Calculated properties

r2SCAN meta-GGA gives a suspended (100)-oriented film, 0.8 nm in thickness, of CuAl<sub>2</sub> (copper dialuminide) in I4/mcm (8-layer slab, Al-terminated on both sides, outermost Al–Al interlayer spacing 1.09 Å before relaxation, ordered F adlayer on the top surface at 3.5 atoms/nm², transport along [010] at 300 K) (remark: not checked against measurements) a ballistic conductance per width (Fermi level shifted by -0.2 eV) of 6.79 G₀/nm.

rev-vdW-DF2//r2SCAN+rVV10 gives the reaction OH(surface) + HBr(g) → Br(surface) + H2O(g) on hydroxylated rutile SnO2(110), with 4.7 terminal OH and 4.7 bridging OH per nm², after replacing 0.8 OH per nm² by Br (1.29 nm² cell) (remark: not checked against measurements; sensitive to the slab's thickness) a mean reaction energy (from zero up to this coverage) of -0.46 eV.

r2SCAN+rVV10 gives SiH<sub>3</sub>(NiPr<sub>2</sub>) adsorbate on a bare hexagonal La<sub>2</sub>O<sub>3</sub>(0001) slab (adsorbed without dissociation, 0.83/nm²) (remark: not checked against measurements) an adsorption energy (negative if bound) of -1.16 eV.

ωB97X-D3(BJ) predicts that the product complex of the gas-phase ligand exchange Sn(CH3)4 + AlCl3 → Sn(CH3)3Cl + Al(CH3)Cl2 (singlet) has a Sn-C distance (bond that the reaction breaks) of 4.60 Å, a Sn-C Mayer bond order (bond that the reaction breaks) of 0.00, a Al-Cl distance (bond that the reaction breaks) of 2.36 Å, a Al-Cl Mayer bond order (bond that the reaction breaks) of 0.54, a Sn-Cl distance (bond that the reaction forms) of 2.45 Å and a Sn-Cl Mayer bond order (bond that the reaction forms) of 0.64.

RPBE predicts that diffusion of the W<sub>Co</sub>-v<sub>Co</sub> complex in alpha-cobalt (path: the lowest for long-range travel) (remark: this method missed its lab check) has a lowest principal value of the saddle's elastic dipole less the ground state's orientation average (positive if it expands the crystal) of -2.3 eV, a middle principal value of the saddle's elastic dipole less the ground state's orientation average (positive if it expands the crystal) of 1.9 eV and a highest principal value of the saddle's elastic dipole less the ground state's orientation average (positive if it expands the crystal) of 5.7 eV.

r2SCAN meta-GGA gives Al on Hf's site next to interstitial Cu in monoclinic HfO2 in P21/c (in its lowest form at each charge) (remark: not checked against measurements) a relaxation volume (charge 0) of 1.3 Å³, a slope of the formation energy with tensile biaxial strain in the (001) plane (charge 0) of 82 meV/% and a slope of the formation energy with tensile strain under uniaxial stress along [100] (charge 0) of 10 meV/%.

ωB97X-D3(BJ) predicts that the transition state of the gas-phase abstraction Ru(CH3)Cp(CO)2 + NH2 → Ru(CH2)Cp(CO)2 + NH3 (doublet-state reaction) has a magnitude of the imaginary frequency of 1628 cm-1, a total Hirshfeld charge on the first reactant's atoms of 0.09 e and a net spin population on the first reactant's atoms of 0.47.

r2SCAN+rVV10 predicts that the etch step *GeF2 + *O + HF(g) + H2O(g) → *GeF2-F + *O-H + H2O(g) (HF splitting its H-F bond over GeF2 and O, with H2O as the proton's relay) on fluorinated rutile GeO<sub>2</sub>(110) with 5.6 terminal and 5.6 bridging F per nm² (one Ge whose initial neighbour distances are O 1.84, O 1.84, O 1.86, O 1.86, F 1.92, F 1.92 Å, in a 1.07 nm² cell) (remark: other bonds change too; sensitive to the slab's thickness) has a zero-point correction to the reaction energy (from the separated reactants to the separated products) of 0.15 eV.